First-principles data

the water-solvated [RuF(OH)3(H2O)2] complex (octahedral, triplet) was studied in B3LYP-D4/C-PCM with no outer waters, where its maximum harmonic frequency ω_max equals 3800 1/cm.
Within B3LYP-D4/C-PCM with no outer waters, aqueous [SiO(C2H5O2)(OH)2]⁻ (tetrahedral, singlet, ligand bound by 1 alcohol O, protonated at alcohol O; ligand, in any protonation state: ethylene glycol) is found to have a maximum harmonic frequency ω_max of 3817 1/cm.
Within B3LYP-D4/C-PCM with no outer waters, the singly charged HSO3 anion in the aqueous phase (singlet, protonated at O; ligand, in any protonation state: sulfite) is found to have a maximum harmonic frequency ω_max of 3729 1/cm.
the water-solvated [ZrF4(H2O)4] complex (dodecahedral, singlet) was studied in B3LYP-D4/C-PCM with no outer waters, where its maximum harmonic frequency ω_max equals 3832 1/cm.
Within B3LYP-D4/C-PCM with no outer waters, aqueous [IrCl(H2O)5]²⁺ (octahedral, singlet) (remark: a structure keeps a stray imaginary mode) is found to have a maximum harmonic frequency ω_max of 3765 1/cm.
the water-solvated [NiF2(H2O)4] complex (octahedral, triplet) was studied in B3LYP-D4/C-PCM with no outer waters, where its maximum harmonic frequency ω_max equals 3823 1/cm.
Within B3LYP-D4/C-PCM with no outer waters, Co(C2H3N3)(H2O)5²⁺ (aq) (octahedral, quartet, ligand bound by 1 ring N, protonated at ring N; ligand, in any protonation state: 1,2,3-triazole) is found to have a maximum harmonic frequency ω_max of 3828 1/cm.
Within B3LYP-D4/C-PCM with no outer waters, Ni(CH4N2S)(H2O)5²⁺ (aq) (octahedral, triplet, ligand bound by 1 S; ligand, in any protonation state: thiourea) is found to have a maximum harmonic frequency ω_max of 3827 1/cm.
MoO3(C2H5O2)⁻ (aq) (tetrahedral, singlet, ligand bound by 1 alcohol O, protonated at alcohol O; ligand, in any protonation state: ethylene glycol) was studied in B3LYP-D4/C-PCM with no outer waters, where its maximum harmonic frequency ω_max equals 3622 1/cm.
Within B3LYP-D4/C-PCM with no outer waters, [Ba(OH)(H2O)7]⁺(aq) (distorted dodecahedral, singlet) is found to have a maximum harmonic frequency ω_max of 3849 1/cm.
Within B3LYP-D4/C-PCM with no outer waters, [Pd(NH3)3(OH)]⁺(aq) (square planar, singlet) is found to have a maximum harmonic frequency ω_max of 3801 1/cm.
aqueous [Ru(C6H5N3)(H2O)5]²⁺ (octahedral, singlet, ligand bound by 1 ring N, protonated at ring N; ligand, in any protonation state: benzotriazole) was studied in B3LYP-D4/C-PCM with no outer waters, where its maximum harmonic frequency ω_max equals 3808 1/cm.
[Ru(C3H4N2)2(H2O)4]3+ (solvent: water) (octahedral, doublet, ligand bound by 2 ring N, protonated at ring N ×2; ligand, in any protonation state: imidazole) was studied in B3LYP-D4/C-PCM with no outer waters, where its maximum harmonic frequency ω_max equals 3793 1/cm.
Within B3LYP-D4/C-PCM with no outer waters, aqueous [RuF(OH)4(H2O)]²⁻ (octahedral, doublet) is found to have a maximum harmonic frequency ω_max of 3810 1/cm.
[Zn(C6H4NO2)(H2O)4]⁺(aq) (octahedral, singlet, ligand bound by 1 carboxyl O and 1 ring N; ligand, in any protonation state: picolinate) was studied in B3LYP-D4/C-PCM with no outer waters, where its maximum harmonic frequency ω_max equals 3829 1/cm.
Within B3LYP-D4/C-PCM with no outer waters, the water-solvated [Ca(C2O4)(H2O)6] complex (dodecahedral, singlet, ligand bound by 2 carboxyl O; ligand, in any protonation state: oxalate) is found to have a maximum harmonic frequency ω_max of 3853 1/cm.
Within B3LYP-D4/C-PCM with no outer waters, aqueous [Ag(C2H8N2)(H2O)2]⁺ (roughly tetrahedral, singlet, ligand bound by 2 amine N; ligand, in any protonation state: ethylenediamine) is found to have a maximum harmonic frequency ω_max of 3844 1/cm.
the water-solvated [Zn(C2H4NO2)2(H2O)2] complex (octahedral, singlet, ligand bound by 2 amine N and 2 carboxyl O; ligand, in any protonation state: glycinate) was studied in B3LYP-D4/C-PCM with no outer waters, where its maximum harmonic frequency ω_max equals 3833 1/cm.
Within B3LYP-D4/C-PCM with no outer waters, aqueous [RuOF3(OH)(H2O)] (distorted octahedral, singlet) is found to have a maximum harmonic frequency ω_max of 3808 1/cm.
aqueous [CoF4]²⁻ (tetrahedral, quartet) was studied in B3LYP-D4/C-PCM with no outer waters, where its maximum harmonic frequency ω_max equals 434 1/cm.
Within B3LYP-D4/C-PCM with no outer waters, the water-solvated [NbOCl(OH)2(H2O)2] complex (distorted octahedral, singlet) is found to have a maximum harmonic frequency ω_max of 3831 1/cm.
Within B3LYP-D4/C-PCM with no outer waters, YCl(H2O)7²⁺ (aq) (dodecahedral, singlet) is found to have a maximum harmonic frequency ω_max of 3842 1/cm.
the water-solvated [TeO(OH)2(H2O)] complex (seesaw, singlet) was studied in B3LYP-D4/C-PCM with no outer waters, where its maximum harmonic frequency ω_max equals 3828 1/cm.
Au(NH3)(OH)(H2O)2²⁺ (aq) (square planar, singlet) was studied in B3LYP-D4/C-PCM with no outer waters, where its maximum harmonic frequency ω_max equals 3732 1/cm.
Within B3LYP-D4/C-PCM with no outer waters, the water-solvated [FeCl2(H2O)4] complex (octahedral, quintet) is found to have a maximum harmonic frequency ω_max of 3825 1/cm.
[SnF4(OH)2]²⁻(aq) (octahedral, singlet) was studied in B3LYP-D4/C-PCM with no outer waters, where its maximum harmonic frequency ω_max equals 3798 1/cm.
CeF5(H2O)2⁻ (aq) (pentagonal bipyramidal, singlet) was studied in B3LYP-D4/C-PCM with no outer waters, where its maximum harmonic frequency ω_max equals 3847 1/cm.
Within B3LYP-D4/C-PCM with no outer waters, [Ni(C2O4)2(H2O)2]²⁻(aq) (octahedral, triplet, ligand bound by 4 carboxyl O; ligand, in any protonation state: oxalate) is found to have a maximum harmonic frequency ω_max of 3828 1/cm.
Within B3LYP-D4/C-PCM with no outer waters, the aqueous C6H6NO2⁺ ion (singlet, protonated at carboxyl O and ring N; ligand, in any protonation state: picolinate) is found to have a maximum harmonic frequency ω_max of 3686 1/cm.
the aqueous species [Sn(H2O)6]^4+ (octahedral, singlet) was studied in B3LYP-D4/C-PCM with no outer waters, where its maximum harmonic frequency ω_max equals 3710 1/cm.
[Ni(C2H6NO)(H2O)4]⁺(aq) (octahedral, triplet, ligand bound by 1 alcohol O and 1 amine N; ligand, in any protonation state: ethanolamine) was studied in B3LYP-D4/C-PCM with no outer waters, where its maximum harmonic frequency ω_max equals 3828 1/cm.
Within B3LYP-D4/C-PCM with no outer waters, CeF(OH)(H2O)6²⁺ (aq) (square antiprismatic, singlet) is found to have a maximum harmonic frequency ω_max of 3830 1/cm.